First-principles data

crystal  symmetry  case  functional  remark  highest zone-center phonon [cm-1]
AlB2-type HfB2  -  at 2.5 GPa  PET-MAD-S 1.6 (machine-learned potential)  without LO-TO splitting  777
rock-salt ScP  Fm-3m  -  PET-OMAD-S (machine-learned potential)  without LO-TO splitting  306